{"formula": "the gas-phase oxidative addition Pt(CH3)2(CO)2 + H2O → PtH(CH3)2(OH)(CO)2", "xc": "transition-state theory with Eckart tunneling on r2SCAN-D4//ωB97X-D3(BJ)", "remark": "the same calculation in ωB97M-V missed its lab check on rates; may be far slower at low pressure", "log10 rate constant (cm3 molecule-1 s-1, 100 °C, high-P limit)": -48.9, "log10 rate constant (cm3 molecule-1 s-1, 200 °C, high-P limit)": -41.5, "log10 rate constant (cm3 molecule-1 s-1, 300 °C, high-P limit)": -36.6, "log10 rate constant (cm3 molecule-1 s-1, 400 °C, high-P limit)": -33.1}
{"formula": "β-Si3N4(0001) with 6.0 NH2 and 6.0 NH per nm²", "case": "band of the symmetric C-H stretch of CH3 bonded to N (mixed with the C-H stretch of CH3 bonded to N; 2 modes per cell) at the reacting site after the step N-H* + Mo(NtBu)2(NMe2)2 → N-Mo(NtBu)2(NMe2)* + HNMe2, 1.5 nm² cell", "xc": "r2SCAN+rVV10", "remark": "the product may have lower forms", "average length of the stretching bonds [Å]": 1.102, "Cartesian force constant of the bonded pair projected onto the bond axis [eV/Å²]": 27.3, "relative weight of the specified vibration in the band [%]": 78}
{"formula": "amorphous oxide of In and Zn in the atomic ratio 5:1", "case": "In atom (bonded to 5 O; 3.84 Å from the defect) at interstitial H (charge -1; as H on metal; nearest metals In at 1.8 Å, In at 1.9 Å, In at 3.0 Å, In at 3.5 Å and Zn at 3.6 Å)", "xc": "LAK on r2SCAN geometries", "remark": "such values missed their lab check, which had only other elements; a learned potential made the glass; usually not the lowest form at this charge; the sign means little, as η is near 1", "¹¹⁵In nuclear quadrupole coupling constant (C_Q) [MHz]": 199}
{"formula": "4H-SiC", "sg": "No. 186", "case": "Cl substitutional on C next to a C-on-Si antisite, C on h and Si on k, m = 1 μB at charge +2, m = 0 μB at charge +1, q = +2 in a metastable configuration", "xc": "DD-r2SCAN", "remark": "such values missed their lab check", "emission FWHM at 0 K for electron capture in charge state +2 [eV]": 0.35, "emission bandwidth at 0 K for hole capture by a center of charge +1 [eV]": 0.60}
{"formula": "freestanding HfO2 membrane with (010) faces and 2 cation layers, derived from the polar oIII polymorph (Pca2_1)", "case": "polarization along c, fluorine substituted for oxygen 2:1 on both surfaces, 2 O replaced per surface per 26 Å² cell", "xc": "r2SCAN+rVV10", "remark": "not checked against measurements; it may have no barrier to the lower form; only metastable", "E_surf (mean of both faces, relative to the crystal and free HF and H2O at 0 K) [J m-2]": -0.86, "energy measured from bulk monoclinic (P21/c) and reservoirs of free HF and H2O at 0 K [meV per cation]": -660.7, "ΔE above the lowest-energy configuration found for the same film [meV per cation]": 484}
{"formula": "bare Ni(111)", "case": "ordered monolayer of the sulfonic acid C4H10O3S (R-SO3H → RSO3* + ½ H2, R = butyl), 4.81 molecules per nm², 1 per cell", "xc": "BEEF-vdW on rev-vdW-DF2 geometries", "remark": "not checked against measurements; uncertain by about 0.2 μB", "spin moment change Δms of the FM slab on coating [μB per molecule]": 0.2}
{"formula": "GaN", "case": "Fe substitutional on Ga next to a Be substitutional on Ga, charge 0, spin 3, about C1 symmetry, nucleus: Ga with 4 N at 1.93 to 1.95 Å, 5.52 Å from the atom with the most spin", "xc": "HSE06", "remark": "a state with opposed spins is lower; not HSE06's ground state", "nuclear quadrupole coupling constant (NQCC) of gallium-69 [MHz]": 14.3, "asymmetry parameter of the electric-field-gradient (EFG) tensor": 0.21, "Voronoi spin population of the atom [electrons]": -0.005, "spin-up minus spin-down s occupation in the atom's PAW sphere [electrons]": -0.005, "p-orbital spin population in the atom's PAW sphere [electrons]": -0.011, "Nd↑ − Nd↓ in the atom's PAW sphere [electrons]": 0.009}
{"formula": "HfZrO4", "sg": "Pc", "case": "C on O's site next to Ta on Hf's site, polar orthorhombic phase, Hf and Zr in alternate (001) planes, charge +3, at a 3-fold site of O, C1 symmetry, local vibrational mode: the only one", "xc": "r²SCAN", "remark": "its lab check passed, but had no case like this", "mode frequency (harmonic) [cm-1]": 961, "harmonic wavenumber ν̃ with the defect's carbon-12 atom replaced by carbon-13 [cm-1]": 930}
{"formula": "amorphous oxide of In and Ga in the atomic ratio 1:2", "case": "O atom (bonded to 3 Ga; 2.86 Å from the defect) at an O vacancy holding one H (charge -1; as H on metal; the missing O was bonded to 3 Ga; nearest metals Ga at 1.9 Å, Ga at 2.2 Å, Ga at 2.5 Å, Ga at 2.5 Å and Ga at 2.9 Å)", "xc": "HSE06 on r2SCAN geometries", "remark": "such values missed their lab check; a learned potential made the glass; metals trap two of the electrons, and in HSE06 such forms are almost never as stable as charge +1; includes a lasting rearrangement of the glass", "¹⁷O NMR quadrupolar coupling parameter C_Q [MHz]": 6.66}
{"formula": "MgO", "case": "Mg vacancy defect next to a Sc substitutional on Mg, charge +1, spin 1, about C2v symmetry, nucleus: O with 6 Mg at 2.08 to 2.14 Å, 2.94 Å from the atom with the most spin, mean of 4 alike", "xc": "r2SCAN on HSE06 geometries", "remark": "HSE06, which gave the structure, may spread the hole too far", "nuclear quadrupole coupling constant of ¹⁷O [MHz]": -0.70, "Voronoi spin population of the atom [electrons]": 0.035}
{"formula": "reaction N2H4* → 2 NH2* on Rh(211) precovered with 1.7 hfac per nm²", "case": "1.78 nm² cell, hfac: hexafluoroacetylacetonate", "xc": "harmonic transition-state theory on RPBE//rev-vdW-DF2", "remark": "the layer has a lower arrangement that the search missed; the search may have missed a lower arrangement of the layer; any barrier to entering the layer is left out", "base-10 logarithm of the reaction probability per incident gas molecule at 300 °C, if not blocked by the layer": 0.0}
{"formula": "Si(111) with a full top-site F termination (one F per top Si atom) after adsorbing 10.4 F per nm²", "case": "reaction HF(g) → F(surface) + 1/2 H2(g), A = 1.15 nm² per surface cell", "xc": "RPBE//r2SCAN+rVV10", "remark": "r2SCAN+rVV10 missed its lab check on metals; a rebuilt layer, which a real surface needn't reach", "mean differential reaction energy over the range from zero to this coverage [eV]": -0.88}
{"formula": "rhombohedral LaAlO3", "case": "Sr substitutional on La next to a N substitutional on O, charge state +2", "xc": "r²SCAN", "remark": "such values missed their lab check", "O 1s BE shift vs. defect-free bulk in the initial-state approximation (single atom 3.3 Å from the defect centre, 2nd highest in value of 3 environments at this distance) [eV]": 0.44, "initial-state O 1s BE shift vs. pristine bulk (one atom at 3.3 Å from the defect center, highest-valued of 3 distinct environments there) [eV]": 0.71, "O 1s XPS binding energy shift from the pristine host (initial-state approximation, one atom 3.5 Å away from the defect center) [eV]": 0.47, "O 1s XPS binding energy shift from the pristine host (initial-state approximation, one atom 3.6 Å away from the defect center) [eV]": 0.01, "O 1s XPS binding energy shift from the pristine host (initial-state approximation, one atom 3.7 Å away from the defect center) [eV]": 0.06, "O 1s XPS binding energy shift from the pristine host (initial-state approximation, one atom 3.8 Å away from the defect center) [eV]": 0.64}
{"formula": "O-covered GaAs(110) at a coverage of 2.2 O atoms/nm², starting from the clean surface", "case": "A = 1.35 nm² per surface cell", "xc": "rev-vdW-DF2//r2SCAN+rVV10", "remark": "a rebuilt layer, which a real surface needn't reach; r2SCAN+rVV10 missed its lab check on level shifts", "vacuum level shift relative to the unmodified surface, referenced to the electrostatic potential deep in the slab [eV]": -0.12}
{"formula": "orthorhombic RhSi", "sg": "No. 62", "case": "Pt diffusion by exchange with a vacancy, Rh-substitutional, in a pair with V_Rh, axes chosen so that c > a > b", "xc": "r²SCAN", "Bader charge of Pt in the lowest-energy configuration [e]": -1.50, "m_Pt, lowest-energy state [Bohr magnetons]": 0, "ground-state relaxation volume [Å³]": -2.9, "minimum Pt-Si distance in the ground state [Å]": 2.39, "minimum Pt-Rh distance in the ground state [Å]": 2.88}
{"formula": "Al(C2H5)3 adsorbed on Al-terminated RuAl(100) precovered with 2.5 (EtCp) per nm²", "case": "1.61 nm² cell", "xc": "RPBE//rev-vdW-DF2", "remark": "the same calculation in rev-vdW-DF2 missed its lab check on clean surfaces", "Ead (negative = bound) [eV]": 0.53}